r²SCAN on HSE06 geometries run on HfO2 (space group Pca21), Sr on Hf's site next to Ta on Hf's site, charge -2, spin 1/2, about C1 symmetry, nucleus: Sr with 8 O at 2.27 to 3.05 Å, part of the defect, 3.7 Å from the atom with the most spin (remark: the electron may be partly the host's own) finished: atomic spin population (Voronoi partitioning) = 0.000 electrons
HSE06 run on 4H-silicon carbide (space group P63mc), Cl on the C site neighboring Sc on the Si site, 4H polytype, charge -1, spin 1/2, on the hexagonal site of C and the quasi-cubic site of Si, about C1 symmetry, nucleus: Si with 3 C at 1.83 to 1.84 Å, 1 Cl at 2.38 Å and 3 Si at 2.63 to 2.64 Å, with the most spin finished: atomic spin population (Voronoi partitioning) = 0.308 electrons, Ns↑ − Ns↓ in the atom's PAW sphere = 0.013 electrons, site-projected net spin of p character (PAW sphere) = 0.129 electrons, integrated d spin density inside the atomic PAW sphere = 0.015 electrons